Simulation summary

α-cristobalite SiO2(101) surface with 4.9 single silanol groups per nm², C atom (in C8H22HfN3; bonded to 2 H, N and C; one of 4 alike) of the adsorbed product of the step O-Hf(NEt2)3* + NH3 → O-Hf(NH2)(NEt2)2* + HNEt2 (earlier: Hf(NEt2)4 binds at O-H and loses NEt2 as HNEt2), adsorbed at an areal density of 0.61/nm² by r2SCAN+rVV10 (remark: the product may have lower forms) => smallest bond length d(C–H) 1.09 Å, longest C–H bond length 1.10 Å, length of the C–N bond 1.45 Å, r(C-C) 1.53 Å, height above the topmost non-hydrogen atom of the adsorbate-free surface 4.0 Å